{"formula": "bare (101) surface of anatase TiO2", "case": "reaction SiCl3* → SiCl2* + Cl* (further dissociation; following Si2Cl6 → SiCl3* + SiCl3*; the grafted Si is bonded to one O of the surface; SiCl3 = trichlorosilyl), A = 1.16 nm² per surface cell", "xc": "r2SCAN+rVV10", "remark": "other bonds change too", "product-state bond length of the newly formed Cl–Ti bond [Å]": 2.26, "product-state bond length of the newly formed Si–O bond [Å]": 1.64}